Calculated properties

| Crystal | System | Theory | Remark | Mean bond distance of the stretching bonds [Å] |
|---|---|---|---|---|
| a-SiO₂ surface at a coverage of 4.1 OH/nm² | band of the Si-O stretch of OH bonded to Si (mixed with the bend of OH bonded to Si; the lower in wavenumber of 2 such; one mode per cell) at the reacting site after the step O-H* + Si(nPr)Cl3 → O-Si(nPr)Cl2* + HCl, cell covering 1.5 square nanometres | PBEsol | one small patch, and a learned potential made the glass; the product may have lower forms | 1.637 |